Calculated properties

crystal, space group, case, theory, remark, result, experiment
HfTi3N2, Amm2, -, rev-vdW-DF2, -, electronic DOS in a window of about ±0.2 eV centered on the Fermi energy 0.486 states/eV per atom, -
trigonal Cs3Sb2Br9, P-3m1, "Ge substituting for Sb, 1 in 4", GGA-PBE, -, unit-cell parameter a 8.078 Å; length of lattice vector c 9.859 Å; average distance from the dopant site to its 6 nearest neighbors 2.752 Å; relative variation of the volume per atom -2.736 %, -
rutile tin dioxide, P4_2/mnm, "(001)-oriented surface, 8.0 Å slab", GGA-PBEsol, -, surface energy per unit area 2.1 J/m², -
Al3AsSb2, Imm2, "(010)-oriented surface, 19.0 Å slab", PET-OMat-S (machine-learned potential), -, surface energy per unit area 0.5 J/m², -
Al5GaSb3As3, Pm, -, GGA-PBE, doubtful: it includes the strain energy of another functional's geometry, energy relative to the composition-weighted average of GaAl5Sb6 and GaAl5As6 in their Pm forms 33.08 meV per atom, -
Ge3Si, P3m1, "(11-20)-oriented surface, d_slab = 5.9 Å, hydrogen termination", HSE, -, E_vac − E_VBM 5.5 eV, -
tungsten, -, "(111)-oriented surface, 4.6 Å slab", GGA-PBEsol, -, avg. NN distance rNN 2.481 Å; slab thickness between the outermost nuclei 3.130 Å; shortest interatomic contact 2.423 Å, -
Al2PAs, Cm, "(010) surface, 4.0 Å film", r²SCAN, -, E_vac − E_VBM 6.1 eV, -
chromium(III) fluoride, R-3c, "(10-10)-oriented surface, 7.1 Å slab", AM05, doubtful: it includes the strain energy of another functional's geometry, surface energy per unit area 1.1 J/m², -
PdPt, -, "(101) film, approximately 14 Å thick, {111} in cubic notation, with cobalt replacing the outermost platinum", GGA-PBEsol, -, avg. NN distance rNN 2.641 Å; thickness between the outermost atoms 11.19 Å; distance from a substituted site to the nearest host atom in the film 2.542 Å, -
SnFe3, -, "(0001) film, around 8 Å in thickness", GGA-PBEsol, -, electronic DOS in a window of about ±0.2 eV centered on the Fermi energy 0.747 states/eV per atom; degree of spin polarisation around EF -29.53 %; largest local magnetic moment (spin contribution) 2.368 Bohr magnetons, -
boron nitride, P-6m2, -, DFT-LDA, -, heat of formation -1.5 eV atom⁻¹, "BN (hexagonal, P63/mmc): formation enthalpy = -254.4 kJ/mol (298 K)"
Ag2KAsO4, I-42m, "(100)-oriented surface, 11.8 Å slab", r²SCAN, -, avg. NN distance rNN 1.969 Å; slab thickness between the outermost nuclei 10.71 Å; shortest interatomic contact 1.689 Å, -
Sn2AgCo, Pmn2_1, "(010)-oriented surface, 13.8 Å slab", GGA-PBE, -, surface energy per unit area 0.6 J/m², -
potassium hexafluoroarsenate, R-3, "(11-20)-oriented surface, 11.1 Å slab", r²SCAN, -, avg. NN distance rNN 1.876 Å; slab thickness between the outermost nuclei 10.07 Å; shortest interatomic contact 1.733 Å, -
bismuth oxyselenide, I4/mmm, -, PBE+D4, -, calculated E_gap 0.5 eV, -
niobium arsenide, I4_1md, "(110)-oriented surface, 4.9 Å slab", DFT-LDA, -, electron work function 4.9 eV, -
Al5P3As2, Imm2, "(100)-oriented surface, 7.9 Å slab", GGA-PBEsol, -, avg. NN distance rNN 2.361 Å; slab thickness between the outermost nuclei 6.544 Å; shortest interatomic contact 2.329 Å, -
TiScCN, R3m, "(11-20)-oriented surface, 6.2 Å slab", GGA-PBE, -, surface energy per unit area 2.5 J/m², -
Au4Cu, C2/m, "(001) surface, 17.5 Å film", DFT-LDA, -, electronic DOS in a window of about ±0.2 eV centered on the Fermi energy 0.297 states/eV per atom, -
VWCN, R3m, "(11-20) surface, 9.0 Å film", GGA-PBE, -, calculated E_gap 0.0 eV, -
In3Ag2, P-3m1, "(0001)-oriented surface, 11.7 Å slab", GGA-PBEsol, -, surface energy per unit area 0.6 J/m², -
delta-molybdenum mononitride, P6_3mc, "neutral missing Mo atom (v_{Mo}) (site 1 of 2), supercell of 32 atoms, under nitrogen-rich conditions", PET-OMAD-S (machine-learned potential), -, formation enthalpy 0.3 eV, -
Si2CGe, P6_3mc, "B incorporated on the C sublattice (B_{C}), 1-in-8 replacement", GGA-PBE, -, ΔE_sub -1.3 eV, -